First-principles data

crystal  space group  theory  ρλ along the worst axis [×10⁻¹⁶ Ω m²]
SrMgIn6  Amm2  DFT-r2SCAN  18.2
Ba2PdPt2  C2/c  DFT-r2SCAN  87.4
Ag2BaIn3  Cmcm  DFT-r2SCAN  72.8
Au4Ge2Hf3  P-62m  DFT-r2SCAN  47.5
Sc3Ag2Au  P4/mmm  DFT-r2SCAN  12.6
Au5La2Zn3  Ibam  DFT-r2SCAN  20.5
HfRh4Zn2Ga  P4/mmm  DFT-r2SCAN  24.3
La2Ni9Al16  Immm  DFT-r2SCAN  47.5
GePt5  C2/m  DFT-r2SCAN  17.5
Al5CaPdPt  Imm2  DFT-r2SCAN  18.2
Co2Ta2Zn  P4/mbm  DFT-r2SCAN  28.9
YbHgO2  R-3m  DFT-r2SCAN  116